Calculated properties

La₂Pd₂Bi in No. 127 was studied in DFT-PBE, where its mean atomic volume equals 26 Å³/atom. PtNi3 in R-3m was studied in SevenNet-l3i5 (machine-learned potential), where its mean atomic volume equals 13 Å³/atom. Within DFT-PBEsol, WSi₂O₆ in No. 21 is found to have a mean atomic volume of 15 Å³/atom. Within rVV10, ZnSnS₂ in No. 129 (at 2 GPa) is found to have a mean atomic volume of 23 Å³/atom. Within PET-OMAD-S (machine-learned potential), YSc3InN5 in Cm (-1% biaxial strain in the (010) plane) is found to have a mean atomic volume of 12 Å³/atom. Ba₃SrSn₄O₁₂ in No. 25 (+2.4% uniaxial strain along [100]) was studied in rigid-ion Morse (force field) (remark: doubtful), where its mean atomic volume equals 14 Å³/atom. Within PET-OMat-S (machine-learned potential), SiSn in Fm-3m is found to have a mean atomic volume of 23 Å³/atom. Within Stillinger-Weber (force field), Cd₅S₃Se₂ in No. 160 (+3% biaxial strain in the (0001) plane) is found to have a mean atomic volume of 27 Å³/atom. AgBSi in No. 194 (at 5 GPa) was studied in optB86b-vdW, where its mean atomic volume equals 14 Å³/atom. HfWO5 in Pmm2 (at 8 GPa) was studied in DFT-PBEsol, where its mean atomic volume equals 13 Å³/atom. Within MACE-MPA-0 (machine-learned potential), MgZr₂N₃Cl in No. 123 is found to have a mean atomic volume of 14 Å³/atom. V4GeS8 in F-43m was studied in DFT-PBE, where its mean atomic volume equals 18 Å³/atom.